Within harmonic transition-state theory on RPBE//rev-vdW-DF2, the reaction Cu(hfac)(vtms)* → Cu(hfac)* + vtms* on Al-terminated θ-CuAl2(001) precovered with 21.9 Cu per nm² (1.83 nm² cell, hfac: hexafluoroacetylacetonate, vtms: vinyltrimethylsilane, SiC5H12) (remark: the surface itself rearranges; counts from the reactant's rearranged layer; the layer is metastable; may be too fast, as any rise to the separated fragments isn't counted) is found to have a base-10 logarithm of the reactive sticking coefficient at 300 °C of -11.7.

An O atom (bonded to 2 Ga and 1 Zn; 3.07 Å from the defect) at an O vacancy with one H 2.3 Å away (charge -1; as H on metal; the missing O was bonded to 2 Ga and 1 Zn; the metals nearest to the vacant site are Ga at 1.6 Å, Ga at 1.8 Å, Zn at 2.5 Å, Zn at 2.9 Å and Zn at 3.3 Å) in a-Ga-Zn-O (cation ratio Ga:Zn = 1:5) was studied in LAK on r²SCAN geometries (remark: such values missed their lab check; a learned potential made the glass; metals trap two of the electrons, and in HSE06 such forms are almost never as stable as charge +1), where its ¹⁷O QCC (C_Q) equals 4.16 MHz.

Within r²SCAN+rVV10, polar orthorhombic (Pca21) HfO₂ with Sc on 6.25% of the cation sites and compensating vacancies on 1.56% of the O sites ((111) epitaxial film, biaxial strain of -2%, alloy modelled by one Hf₃₀Sc₂O₆₃ SQS, spatially uniform switching where the spacer layers turn polar and the polar layers turn into spacers) is found to have an average volume per cation in the transition-state structure of 32.66 Å^3 and a theoretical band gap Eg (at the transition state) of 4.40 eV.

Tc on Ge's site in rutile GeO2 (P42/mnm) (net spin 2 μB at charge +1 and 3 μB at charge 0) was studied in HISS (remark: such values missed their lab check), where its vertical luminescence energy for conduction-band electron capture, initial defect charge +1 equals 2.51 eV, its E_opt (vertical), electron photoionization to the conduction band from charge 0 equals 4.48 eV, its vertical emission energy for radiative hole capture at charge state 0 equals 0.56 eV and its vertical optical ionization energy, hole to the valence band, initial charge state +1 equals 2.53 eV.

An F atom (in F3Si; bonded to Si) of reacted SiF4 (split into F3Si (on Ta) and F (on Ta)) on bare Ta(110) (coverage 0.81 per nm²) was studied in RPBE ΔSCF on r²SCAN+rVV10 geometries (remark: not checked against measurements; other products may be lower), where its BE(F 1s) + Φ(adsorbate-free surface) − BE(F 1s, F bonded to Si in SiF₄ gas) equals -3.82 eV.

The O atom (of those within 4 Å) whose 1s level changes most at an O vacancy (charge 0) in amorphous indium gallium zinc oxide with an atomic ratio of In:Ga:Zn = 2:1:1 was studied in HSE06 on r²SCAN geometries (remark: such values missed their lab check; a learned potential made the glass; some sites may ionize in a larger cell; some sites include a lasting rearrangement of the glass), where its size of the quadrupole coupling C_Q of ¹⁷O, mean over the 3 sites where it's bonded to 3 In equals 4.38 MHz, its ¹⁷O NMR quadrupolar coupling magnitude abs(C_Q), averaged over the 3 sites with 3 O–In and 1 O–Zn bonds each equals 2.55 MHz, its size of the quadrupole coupling C_Q of ¹⁷O, mean over the 3 sites where it's bonded to 4 In equals 2.40 MHz and its mean abs(C_Q) of ¹⁷O over 3 sites coordinated by 1 In, 1 Ga and 2 Zn equals 2.32 MHz.

the decomposition of chemisorbed or physisorbed CH₃OH to surface-bound CH₃O and H on Si/Ti-terminated Ti₅Si₃(0001) was studied in r²SCAN+rVV10//rev-vdW-DF2 (remark: not checked against measurements; run without spin, with rev-vdW-DF2's change with spin added; the program warned about an electronic state), where its reaction energy at infinite separation of the adsorbed species equals -3.02 eV.

The band of the bend of OH bonded to two Hf (the 2nd highest in wavenumber of 4 such; one mode per cell) at the reacting site after the step O-HfCl3* + H2O → O-HfCl2(OH)* + HCl (earlier: HfCl4 binds at O-H and loses Cl as HCl) on hydroxylated monoclinic HfO2(-111), with 2.3 terminal OH and 2.3 bridging OH per nm² (1.3 nm² cell) was studied in DFT (PBEsol) (remark: such values missed their lab check in r2SCAN+rVV10; the product may have lower forms), where its harm. freq. equals 735 cm⁻¹.

One Ar atom in amorphous phase of Na₂Si₂O₅ (lowest-energy solute site in one amorphous cell, centred 3.01 Å from the nearest atom of the solute-free host, minimum solute–host separation r(Ar–Na) = 3.04 Å) was studied in PBE0-D3(BJ) on r²SCAN+rVV10 geometries (remark: not checked against measurements; a learned potential made the glass), where its dissolution energy (referenced to the free gas, negative if favorable) equals -0.24 eV.

Within BEEF-vdW on rev-vdW-DF2 geometries, an ordered monolayer of the phosphonic acid C10H6F17O3P (R-PO(OH)2 → RPO3H* + ½ H2, R = 1H,1H,2H,2H-perfluorodecyl) on bare Ru(0001) (2.27 molecules per nm², 1 per cell) (remark: this kind of calculation missed its lab check; such changes were mostly too negative) is found to have a ΔWF upon coating of -0.60 eV.

the reaction Rh(hfac)(CO)2* → Rh(hfac)(CO)* + CO* on Rh(211) precovered with 5.6 Al per nm² (1.78 nm² cell, hfac: hexafluoroacetylacetonate) was studied in r²SCAN+rVV10//rev-vdW-DF2 (remark: the same calculation in rev-vdW-DF2 missed its lab check on clean surfaces' barriers; the slab's lower magnetic state isn't used), where its ETS relative to the gas-phase reactant equals -5.92 eV.

the aqueous cleavage of the Si-O bond of Si(OH)2-O in the ring Si(OH)2O(SiH2O)4 (a cluster model of SiO2) by F⁻ with NH4⁺ (extra explicit H2O: 3, etchant: 1 mol/L, preassociated, mechanism: associative) was studied in r²SCAN-D4/SMD//B3LYP-D4 (remark: this method missed its lab check; the change with temperature is unreliable), where its log10 k (Eyring, per bond, k in s⁻¹, 80 °C, 1 M preassociated etchant) equals 3.8.

Within RPBE, Ar migration by the interstitial mechanism in Co (Fm-3m) (ferromagnetic, at the highest saddle for diffusion in three dimensions, Ar next to 6 Co, host Co displaced off the lattice sites) (remark: rough, from a coarse k-mesh) is found to have an Ω_rel of 27.4 Å^3.

Within HSE06 hybrid DFT, Al on Ti's site next to interstitial H in rutile TiO2 (P42/mnm) (charge +1, spin 1/2, about C1 symmetry, nucleus: Ti with 6 O at 1.83 to 2.16 Å, 2.14 Å from the atom with the most spin) is found to have a principal value of A(⁴⁷Ti) with the smallest magnitude of 2.70 MHz, a ⁴⁷Ti hyperfine matrix eigenvalue with the second-largest absolute value of 3.11 MHz, a largest-magnitude principal value of the ⁴⁷Ti hyperfine tensor of 3.46 MHz and a core correction A1c to the isotropic ⁴⁷Ti HFCC of -0.81 MHz.

Within r²SCAN+rVV10//rev-vdW-DF2, the reaction of adsorbed Hf(NH₃)F₂ to give adsorbed Hf(NH₂)(HF)F on a slab of HfN(100) terminated by Hf/N (remark: the same calculation in rev-vdW-DF2 missed its lab check; the path's real top is probably higher; probably too high; only an estimate, as no saddle converged) is found to have a reaction barrier measured from the adsorbed reactant of 2.68 eV.

the wet-etch step in which HF in water breaks the Si–Si bond of the SiH₃-SiH₃ model of silicon (1 extra explicit H2O, 1 M etchant, direct path, no adduct) was studied in PBE0-D3(BJ)/SMD//B3LYP-D4 (remark: this method missed its lab check; the change with temperature is unreliable; a structure keeps a stray imaginary mode), where its lg(k/s⁻¹) per bond from Eyring theory at 80 °C and c(etchant) = 1 mol/L equals -10.1.

Within HSE06 ΔSCF on r²SCAN geometries, a Ga atom (with a share of the trapped electrons; neighbours O at 1.85, 1.90 and 2.00 Å; nearest metal In at 2.61 Å; 2.61 Å from the defect) at interstitial H (charge -1; as a hydroxyl; nearest metals Ga at 2.3 Å, Ga at 2.4 Å, Ga at 2.6 Å, Ga at 2.7 Å and Ga at 2.8 Å) in amorphous indium gallium zinc oxide with an atomic ratio of In:Ga:Zn = 1:4:1 (remark: not checked against measurements; a learned potential made the glass; metals trap two of the electrons, and in HSE06 such forms are almost never as stable as charge +1; includes a lasting rearrangement of the glass; without the cell's charged background, about 0.2 eV higher per unit of positive charge) is found to have a ΔEB(Ga 2p) with respect to the pristine-film Ga average of -0.47 eV.

Within r²SCAN+rVV10, a neutral Ga atom on Si's site in Si(001)-2×1 with H termination (2.36 nm² surface cell) (remark: this method missed its lab check; a state is metallic, and so sensitive to the k-mesh) is found to have an E_seg(9→6), negative if favourable of 0 eV and a segregation energy from the ninth atomic layer to the top atomic layer, with that site's H gone to the gas as ½ H2 (negative if favourable) of -0.20 eV.

Within r²SCAN+rVV10, ClF₃ adsorbed on bare hexagonal La₂O₃(0001) (adsorbed as the whole molecule, 0.83 per square nanometre) (remark: not checked against measurements; at best metastable, as a reacted form is lower in r2SCAN+rVV10) is found to have an E_ads (negative for stable adsorption) of -1.98 eV.

Substitutional gold (Au_Ge) in Ge (at the measured lattice, charge -2, spin 1/2, about Cs symmetry, nucleus: Ge with 4 Ge at 2.43 to 2.46 Å, 6.12 Å from the atom with the most spin) was studied in HSE06 hybrid DFT (remark: sensitive to the k-mesh; the isotropic part lacks core polarization), where its isotropic component of the germanium-73 hyperfine tensor equals -7.64 MHz and its ⁷³Ge axial hyperfine parameter b (defined by A∥ = a + 2b) equals -0.93 MHz.

Within r²SCAN on HSE06 geometries, Sc on Hf's site next to W on Hf's site in HfZrO4 (Pc) (polar orthorhombic phase, Hf and Zr in alternate (001) planes, charge 0, spin 1/2, about C1 symmetry, nucleus: Hf with 7 O at 2.03 to 2.26 Å, 3.8 Å from the atom with the most spin) (remark: hardly checked against measurements for such a metal; the isotropic part lacks core polarization) is found to have a ¹⁷⁷Hf isotropic hyperfine parameter a_iso of 3.08 MHz and an axial part (A∥ − A_iso)/2 of the ¹⁷⁷Hf hyperfine tensor of 0.33 MHz.

Within r²SCAN-D4/SMD//B3LYP-D4, the hydrolysis of the Si-Si bond in Si(SiH₃)(OH)₂-SiH₃ (a cluster model of silicon) in aqueous solution (+6 explicit H2O, pure H2O, associative) (remark: this method missed its lab check) is found to have a ΔGRC relative to isolated reactants (T = 25 °C) of 1.3 kJ/mol, a G_rel of the 1st intermediate (adduct, T = 25 °C, referenced to separated reactants) of 61.6 kJ/mol, a free energy of the Si–Si cleavage transition state TS2 at 25 °C relative to the reactants at infinite separation of 71.9 kJ/mol, a relative free energy of the bond-cleaved second intermediate bearing a new group on its center (25 °C, sum of isolated reactants set to zero) of 47.3 kJ/mol, a relative Gibbs energy of the third transition state (hydrogen transfer, 25 °C, separated reactants = 0) of 43.7 kJ/mol and a ΔG of the product complex vs. separated reactants (25 °C) of -96.7 kJ/mol.

Within HSE06 hybrid DFT, a nitrogen-on-oxygen antisite (N_O) in sinoite (Si₂N₂O) (total magnetic moment 1 μB for q = 0 and 0 μB for q = -1) (remark: such barriers missed their lab check, and real ones can be far lower) is found to have a Marcus barrier for hole capture in charge state -1 of 0.24 eV.

Within RPBE, diffusion of the Al vacancy along the coincidence interface of Al3Sc(111) with N-terminated wurtzite AlN(000-1) (coincidence-site match of 4:13 surface cells, θ = 13.9°, AlN strain 3.2%, 3.2%) (remark: the same calculation in r2SCAN missed its lab check; an idealized interface) is found to have a migration energy along [101̄] of 0.77 eV, a migration energy along [1̄21̄] of 0.80 eV, a minimum migration barrier over directions, relative to the bulk value of -0.13 eV and a migration barrier in the easiest direction minus the bulk's, plus the segregation energy of -0.75 eV.